Computed values

Calculations on NaLiTaNbO6 [C2] with DFT (LDA) (remark: doubtful: it includes the strain energy of another functional's geometry) yield a formation energy referenced to the C2 phases of Li₂TaNbO₆ and Na₂TaNbO₆ of -2.194 meV atom⁻¹.